r²SCAN gives a Ga atom (neighbours O at 1.88, 1.90, 1.92, 2.06 and 2.19 Å; nearest metal In at 2.95 Å; 3.43 Å from the defect) at an O vacancy (charge +2; the missing O was bonded to 2 In and 2 Ga; nearest metals Ga at 2.0 Å, Ga at 2.3 Å, In at 2.5 Å, In at 2.5 Å and Ga at 3.0 Å) in melt-quenched amorphous InGaZnO4 (quench rate 3 K/ps) (remark: such values missed their lab check; a learned potential made the glass; the sign means little, as η is near 1) a NQCC C_Q for Ga-71 of 26.5 MHz and an asymmetry parameter η of the electric field gradient tensor of 0.91.